Computed values

Task: estimate the r²SCAN result for Li₃B₇O₁₂ (P1̄).
Answer: B–O nearest-neighbor distance 1.35 angstrom and Li–O nearest-neighbor distance 1.93 angstrom

Task: estimate the r2SCAN+rVV10 result for yttrium indium telluride (YInTe₂) (R3̄m).
Answer: Y–Te nearest-neighbor distance 3.09 angstrom and In–Te nearest-neighbor distance 3.37 angstrom

Task: estimate the r²SCAN result for LaBe₁₃ intermetallic (Fm3̄c).
Answer: first-neighbor distance r(Be–Be) 2.16 angstrom and La–Be nearest-neighbor distance 3.07 angstrom

Q: What does r²SCAN give for RhPt₂Al₂ intermetallic (Cmmm)?
A: The Pt–Al nearest-neighbor distance is 2.54 angstrom and the Rh–Al nearest-neighbor distance is 2.58 angstrom.

Q: What does r2SCAN+rVV10 give for RaSe₂F₁₀ (C2/c)?
A: The Se–F nearest-neighbor distance is 1.77 angstrom and the Ra–F nearest-neighbor distance is 2.78 angstrom.

Task: estimate the r2SCAN+rVV10 result for K₂NpGeS₄ (P2/m).
Answer: Np–S nearest-neighbor distance 2.66 angstrom, Ge–S nearest-neighbor distance 2.74 angstrom and K–S nearest-neighbor distance 3.13 angstrom

Q: What does r²SCAN give for strontium magnesium plutonium oxide (Sr₂MgPuO₆) (P2₁/c)?
A: The Pu–O nearest-neighbor distance is 2.01 angstrom, the Mg–O nearest-neighbor distance is 2.09 angstrom and the Sr–O nearest-neighbor distance is 2.54 angstrom.

Q: What does r2SCAN+rVV10 give for strontium iodide (Pbca)?
A: The Sr–I nearest-neighbor distance is 3.27 angstrom.

Task: estimate the r²SCAN result for Sc₈Co₂Ru intermetallic (C2/m).
Answer: Sc–Co nearest-neighbor distance 2.43 angstrom and Sc–Ru nearest-neighbor distance 2.75 angstrom

Q: What does r2SCAN+rVV10 give for C₉H₉N₃O₆RbS₂V (P1̄)?
A: The V–O nearest-neighbor distance is 1.62 angstrom, the C–S nearest-neighbor distance is 1.73 angstrom and the Rb–O nearest-neighbor distance is 2.92 angstrom.

Q: What does r²SCAN give for lanthanum gold tin germanide (La₂Au₃SnGe₄) (P4̄m2)?
A: The Au–Ge nearest-neighbor distance is 2.49 angstrom, the Sn–Ge nearest-neighbor distance is 2.73 angstrom and the La–Ge nearest-neighbor distance is 3.36 angstrom.

Q: What does r²SCAN give for rubidium gadolinium fluoride (Rb₃GdF₆) (C2/m)?
A: The Gd–F nearest-neighbor distance is 2.22 angstrom and the Rb–F nearest-neighbor distance is 2.72 angstrom.

Task: estimate the r2SCAN+rVV10 result for cesium silver zirconium selenide (CsAg₃ZrSe₄) (P4̄3m).
Answer: Zr–Se nearest-neighbor distance 2.51 angstrom, Ag–Se nearest-neighbor distance 2.77 angstrom and Cs–Se nearest-neighbor distance 3.23 angstrom

Q: What does r2SCAN+rVV10 give for lithium chlorite (P4₂/ncm)?
A: The Cl–O nearest-neighbor distance is 1.58 angstrom and the Li–O nearest-neighbor distance is 1.95 angstrom.

Q: What does r²SCAN give for Li₄PoO₅ (P1̄)?
A: The Po–O nearest-neighbor distance is 1.99 angstrom and the Li–O nearest-neighbor distance is 2.00 angstrom.

Q: What does r²SCAN give for SrCa2SnH2 (Cmcm)?
A: The Ca–H nearest-neighbor distance is 2.22 angstrom, the Sr–H nearest-neighbor distance is 2.41 angstrom and the Ca–Sn nearest-neighbor distance is 3.35 angstrom.

Q: What does r2SCAN+rVV10 give for rubidium osmium chloride (Rb₃OsCl₈) (P6₃mc)?
A: The Os–Cl nearest-neighbor distance is 2.30 angstrom and the Rb–Cl nearest-neighbor distance is 3.03 angstrom.

Q: What does r2SCAN+U give for V₆O₇F₅ (P1)?
A: The V–O nearest-neighbor distance is 1.84 angstrom and the V–F nearest-neighbor distance is 1.99 angstrom.

Q: What does r²SCAN give for francium mercury fluoride (FrHg₃F₉) (P6/mmm)?
A: The Hg–F nearest-neighbor distance is 2.15 angstrom and the Fr–F nearest-neighbor distance is 3.53 angstrom.

Q: What does r²SCAN give for ScAuIn intermetallic (P6₃/mmc)?
A: The Sc–Au nearest-neighbor distance is 2.78 angstrom and the first-neighbor distance r(In–In) is 3.02 angstrom.

Task: estimate the r²SCAN result for Ag₂PtIn intermetallic (P4/mmm).
Answer: first-neighbor distance r(Ag–Ag) 2.82 angstrom and Pt–In nearest-neighbor distance 2.82 angstrom

Task: estimate the r²SCAN result for yttrium rhodium iridium boride (Y₂RhIr₄B₄) (Fmmm).
Answer: Ir–B nearest-neighbor distance 2.12 angstrom, Rh–B nearest-neighbor distance 2.14 angstrom and Y–B nearest-neighbor distance 2.99 angstrom

Task: estimate the r²SCAN result for Sr3Bi9Ta7SiO36 (P1).
Answer: Si–O nearest-neighbor distance 1.71 angstrom, Ta–O nearest-neighbor distance 1.83 angstrom, Bi–O nearest-neighbor distance 2.14 angstrom and Sr–O nearest-neighbor distance 2.52 angstrom

Q: What does r²SCAN give for NbV₂Mo₂ intermetallic (R3̄m)?
A: The V–Mo nearest-neighbor distance is 2.64 angstrom and the Nb–Mo nearest-neighbor distance is 2.70 angstrom.